When CoGe2Hf2NiSi2 (space group P1, #1) (ordered P1 structure with 50% unlike-atom pairs) is calculated with r²SCAN, the mass density is 9.674 g/cm³, the mean nearest-neighbour (NN) spacing is 2.443 angstrom, the lattice parameter a is 6.297 angstrom, the length of lattice vector b is 6.497 angstrom and the c is 6.580 angstrom.